Calculated properties

| Compound | Functional | Remark | G_ads (harmonic), 10 Pa, 200 °C [eV] | G_ads (harmonic), 10 Pa, 300 °C [eV] | G_ads (harmonic), 10 Pa, 400 °C [eV] |
|---|---|---|---|---|---|
| surface-bound Mo(PF3)6 on (10-11)-oriented hexagonal MoSi2 with silicon termination | optB88-vdW//rev-vdW-DF2 | the same calculation in rev-vdW-DF2 missed its lab check on binding energies | 0.74 | 1.03 | 1.32 |
| adsorbed MoCl5 on Mo(111) | rev-vdW-DF2 | this method missed its lab check on binding energies; some starts fell apart, so it may be short-lived | -5.49 | -5.20 | -4.91 |
| Al(CH3)Cl2 adsorbed on Rh(111) | rev-vdW-DF2 | this method missed its lab check on binding energies | -0.75 | -0.49 | -0.24 |
| Ru(10-15) with adsorbed cyclo-CH2CH2CH2CH2CH2CH2 | r²SCAN+rVV10//rev-vdW-DF2 | the same calculation in rev-vdW-DF2 missed its lab check on binding energies | 0.05 | 0.28 | 0.51 |
| SiClI3* on Si-terminated C54-TiSi2(111) | rev-vdW-DF2 | this method missed its lab check on binding energies | 0.62 | 0.89 | 1.15 |
| Co(CH2CHCH2)(CO)3 adsorbed on Al/Co-terminated CoAl(110) | optB88-vdW//rev-vdW-DF2 | the same calculation in rev-vdW-DF2 missed its lab check on binding energies | 0.77 | 1.06 | 1.34 |
| adsorbed NO on Ir(211) | optB88-vdW//rev-vdW-DF2 | the same calculation in rev-vdW-DF2 missed its lab check on binding energies | -1.65 | -1.42 | -1.19 |